First-principles data

PBEsol ΔSCF on r²SCAN+rVV10 geometries predicts that a C atom (in C3H9Si; bonded to 3 H and Si; C-Si 1.86 Å; one of 2 alike) of reacted SiHMe3 (split into C3H9Si (on Hf and O) and H (on Hf)) on clean m-HfO2(001) (adsorption density 0.95 nm⁻²) (remark: its lab check passed, but had no case like this; the surface is metastable, as it has a lower form; other products may be lower) has a C 1s binding energy (referenced to the vacuum level of the adsorbate-free surface, calibrated to one measured line) of 289.66 eV.
r²SCAN ΔSCF on r²SCAN+rVV10 geometries predicts that a C atom (bonded to 3 H and N; C-N 1.43 Å; one of 7 alike) of intact adsorbed Sn(NMe2)4 on clean m-ZrO2(-111) (adsorption density 0.75 nm⁻²) (remark: its lab check passed, but had no case like this) has a C 1s binding energy (referenced to the vacuum level of the adsorbate-free surface, calibrated to one measured line) of 290.09 eV.
r²SCAN ΔSCF on r²SCAN+rVV10 geometries gives a C atom (bonded to 3 H and Al; one of 2 alike) of intact adsorbed AlMe2(OiPr) on α-cristobalite SiO2(101) surface with 4.9 F atoms per nm² (adsorption density 0.61 nm⁻²) (remark: its lab check passed, but had no case like this) a C 1s binding energy (referenced to the vacuum level of the adsorbate-free surface, calibrated to one measured line) of 289.59 eV.
r²SCAN ΔSCF on r²SCAN+rVV10 geometries gives a C atom (in C2H5Al; bonded to 2 H and Al) of the adsorbed product of the step O-AlMe2* + O → O-AlMe(CH2)* + OH (earlier: AlMe3 monomer binds at O-H and loses Me as CH4) on surface-hydroxylated (0001) α-Al2O3 (areal density of bridging OH = 15.3 nm⁻²) (adsorption density 0.73 nm⁻²) (remark: its lab check passed, but had no case like this; the product may have lower forms; less sure, as electrons probably drifted into a level that the hole pulls down; about the mean of a spin-split line) a C 1s binding energy (referenced to the vacuum level of the adsorbate-free surface, calibrated to one measured line) of 288.00 eV.
HSE06 ΔSCF on r²SCAN+rVV10 geometries predicts that a C atom (in a molecule with no bond to the surface; bonded to 3 H and C; one of 2 alike) of intact adsorbed Ru(EtCp)2 on amorphous Si3N4 with areal densities of 4.3 × 10¹⁴ NH2/cm² and 4.3 × 10¹⁴ NH/cm² (adsorption density 0.86 nm⁻²) (remark: its lab check passed, but had no case like this; one small patch, and a learned potential made the glass; the surface is metastable, as it has a lower form) has a C 1s binding energy (referenced to the vacuum level of the adsorbate-free surface, calibrated to one measured line) of 289.15 eV.
r²SCAN ΔSCF on r²SCAN+rVV10 geometries predicts that a C atom (bonded to 3 H and N; one of 4 alike) of intact adsorbed Zr(NEtMe)4 on bare Ru(0001) (coverage 0.63 per nm²) (remark: its lab check passed, but had no case like this) has a C 1s BE (vs. E_F, one-point calibration to experiment) of 285.38 eV.